First-principles data

TaNbO5 [Cm] by MACE-MPA-0 (machine-learned potential) => energy of mixing from Ta2O5 and Nb2O5 in the C2/m structure -3.244 meV/atom